First-principles data

Co5NiS8 (F-43m), Cu substituting for Ni, 1 in 4 by r2SCAN → ΔE<sub>sub</sub> 0.13 eV
As<sub>2</sub>GeTe<sub>4</sub> (No. 166), vanadium-on-germanium substitution, substitution level 1/4 by r²SCAN+rVV10 (remark: doubtful) → ΔE<sub>sub</sub> -0.95 eV
La4N2Se3 (C2/c), Cl substituting for Se (14-fold site), 1 in 12 by AM05 (remark: doubtful: it includes the strain energy of another functional's geometry) → ΔE<sub>sub</sub> -0.10 eV
trigonal cesium bismuth bromide, iodine-on-bromine substitution (I<sub>Br</sub>) (next to 1 Bi), substitution level 1/18 by WC (remark: doubtful: it includes the strain energy of another functional's geometry) → ΔE<sub>sub</sub> 0.36 eV
C<sub>3</sub>Hf<sub>8</sub>N<sub>4</sub> (No. 12), silicon-on-carbon substitution (Si<sub>C</sub>) (site 1 of 2), substitution level 1/6 by PBEsol → ΔE<sub>sub</sub> 3.77 eV
Pt5PdZn2 (Pbam), Cu substituting for Zn, 1 in 8 by HSE06 (remark: doubtful: it includes the strain energy of another functional's geometry) → ΔE<sub>sub</sub> 1.17 eV
Cu<sub>2</sub>Pd<sub>3</sub>W (No. 123), chromium-on-tungsten substitution (Cr<sub>W</sub>), substitution level 1/4 by PBEsol → ΔE<sub>sub</sub> 0.31 eV
BeCd<sub>4</sub>Te<sub>5</sub> (No. 82), thallium-on-cadmium substitution (Tl<sub>Cd</sub>), substitution level 1/12 by HSE06 (remark: doubtful: it includes the strain energy of another functional's geometry) → ΔE<sub>sub</sub> 1.39 eV
Ta2W3Mo3 (Pmm2), Nb substituting for Mo (next to 4 Mo, 2 Ta and 2 W), 1 in 12 by WC (remark: doubtful: it includes the strain energy of another functional's geometry) → ΔE<sub>sub</sub> -0.09 eV
ST12 germanium, substitutional palladium dopant (Pd<sub>Ge</sub>) (site 1 of 2), substitution level 1/48 by HSE06 (remark: doubtful: it includes the strain energy of another functional's geometry) → ΔE<sub>sub</sub> 0.68 eV
Co13Ga3 (Amm2), Si substituting for Ga (next to 11 Co and 1 Ga), 1 in 6 by PET-OMat-S (machine-learned potential) → ΔE<sub>sub</sub> -0.74 eV
InO<sub>6</sub>ScZn<sub>3</sub> (No. 160), aluminum-on-zinc substitution (Al<sub>Zn</sub>) (site 3 of 3), substitution level 1/9 by LDA (remark: doubtful: it includes the strain energy of another functional's geometry) → ΔE<sub>sub</sub> -2.64 eV
La<sub>4</sub>Mg<sub>3</sub>Y (No. 123), strontium-on-yttrium substitution (Sr<sub>Y</sub>), substitution level 1/4 by r2SCAN → ΔE<sub>sub</sub> 0.43 eV
AgCuSb (No. 129), silicon-on-antimony substitution (Si<sub>Sb</sub>), substitution level 1/8 by PBEsol → ΔE<sub>sub</sub> 0.40 eV
alpha-NiMoO4 (C2/m), Sb substituting for Ni (site 2 of 2), 1 in 4 by BLYP (remark: doubtful: it includes the strain energy of another functional's geometry) → ΔE<sub>sub</sub> 1.62 eV
Mg2AgGeTe4 (I-42m), Si substituting for Ge, 1 in 5 by PET-OMAD-S (machine-learned potential) → ΔE<sub>sub</sub> 0.09 eV
ordered Hg<sub>0.6</sub>Zn<sub>0.4</sub>Te (No. 5), silver-on-mercury substitution (Ag<sub>Hg</sub>) (site 2 of 2), substitution level 1/9 by MACE-MPA-0 (machine-learned potential) → ΔE<sub>sub</sub> -0.02 eV
As<sub>6</sub>BGa<sub>5</sub> (No. 1), sulfur-on-arsenic substitution (S<sub>As</sub>) (site 5 of 6), substitution level 1/24 by HSE06 (remark: doubtful) → ΔE<sub>sub</sub> 0.29 eV
Sr4SnO6 (R-3c), Sb substituting for Sn, 1 in 4 by r²SCAN+rVV10 (remark: doubtful: it includes the strain energy of another functional's geometry) → ΔE<sub>sub</sub> 2.26 eV
magnesium cyanamide (MgCN<sub>2</sub>) (No. 62), sulfur-on-nitrogen substitution (S<sub>N</sub>) (site 2 of 2), substitution level 1/16 by PBEsol → ΔE<sub>sub</sub> 3.26 eV
Ag<sub>2</sub>AlTe<sub>3</sub> (No. 9), antimony-on-tellurium substitution (Sb<sub>Te</sub>) (site 3 of 3), substitution level 1/18 by PET-MAD-S 1.6 (machine-learned potential) (remark: doubtful: the cells may differ in a second way, such as a distortion that only some of them made, so their differences needn't come from the stated change) → ΔE<sub>sub</sub> 1.16 eV
4H-tin disulfide, lutetium-on-tin substitution (Lu<sub>Sn</sub>), substitution level 1/8 by r²SCAN+rVV10 → ΔE<sub>sub</sub> -2.58 eV
Pt<sub>9</sub>ScSn<sub>2</sub> (No. 123), indium-on-tin substitution (In<sub>Sn</sub>), substitution level 1/4 by optB88-vdW (remark: doubtful: it includes the strain energy of another functional's geometry) → ΔE<sub>sub</sub> -0.63 eV
potassium manganese chloride (KMnCl<sub>3</sub>) (No. 140), bromine-on-chlorine substitution (Br<sub>Cl</sub>) (2-fold site), substitution level 1/24 by mBEEF (remark: doubtful: it includes the strain energy of another functional's geometry) → ΔE<sub>sub</sub> 0.49 eV